Computed values

Ca$_4$AgAl (No. 123) by r²SCAN → reflectivity for light of wavelength 450 nm 42 %, reflectivity for light of wavelength 550 nm 69 %, reflectivity for light of wavelength 633 nm 72 %, reflectivity for light of wavelength 650 nm 73 %
Nd$_2$Ni$_5$B$_4$ (No. 12) by r²SCAN → Drude plasma frequency 3.04 eV, rms Fermi velocity ⟨v_F²⟩^(1/2) 3.07 ×10⁵ m/s, ρλ 17.8 ×10⁻¹⁶ Ω m², minimum unscreened plasma frequency 2.27 eV, ħω_p (max) 3.66 eV, ρλ along the most favorable axis 13.3 ×10⁻¹⁶ Ω m²
La$_3$Sc$_2$Ga$_3$O$_{12}$ garnet by r²SCAN → ratio of bulk modulus to shear modulus 2.04, longitudinal sound velocity 6.66 km s⁻¹, transverse wave speed c$_T$ 3.63 km s⁻¹, Debye-averaged speed of sound 4.05 km s⁻¹, θ$_D$ 509 K, glass limit of κ$_{lat}$ 1.4 W/mK
BaPdO$_2$ (No. 63) by r2SCAN shifted to the HSE06 gap → theoretical absorption onset relative to the band gap 0.32 eV, energy at which direct absorption first reaches 10 per micrometre 3.93 eV, absorption coefficient at 589 nm from direct transitions 0.00 per μm, limiting efficiency of a 0.5-micrometre-thick solar cell based on the direct absorption spectrum 7.3 %
maricite-type NaFePO$_4$ by r2SCAN+U → 3d orbital population per Fe atom (occupied states) 6.2, DOS-weighted average of E − E$_{VBM}$ over occupied Fe 3d states -3.25 eV, 3p orbital population per P atom (occupied states) 1.1, DOS-weighted average of E − E$_{VBM}$ over occupied P 3p states -6.31 eV, 2p orbital population per O atom (occupied states) 5.1, DOS-weighted average of E − E$_{VBM}$ over occupied O 2p states -3.99 eV
K$_3$AcNp$_2$S$_6$ (No. 12) by r2SCAN+rVV10 shifted to the HSE06 gap → refractive index at 589 nm normal to the ab plane 2.16, refractive index along the b axis at 589 nm 2.90, refractive index along the a axis at 589 nm 2.92
C$_{16}$H$_{13}$BrN$_2$O$_2$ (No. 2) by r2SCAN + SOC → SOC-induced valence-band spin splitting 0.00 meV, spin-splitting coefficient α$_{VB}$ 0.00 eV Å, spin-orbit-induced spin splitting in the conduction band 0.00 meV, conduction band spin splitting parameter α$_c$ 0.00 eV Å
RbTl$_2$CaCl$_5$ (No. 71) by r2SCAN+rVV10 shifted to the HSE06 gap → energy at which direct absorption first reaches 1 per micrometre 4.98 eV, theoretical absorption onset relative to the band gap 0.01 eV, energy at which direct absorption first reaches 10 per micrometre 5.41 eV, absorption coefficient at 589 nm from direct transitions 0.00 per μm, limiting efficiency of a 0.5-micrometre-thick solar cell based on the direct absorption spectrum 0.0 %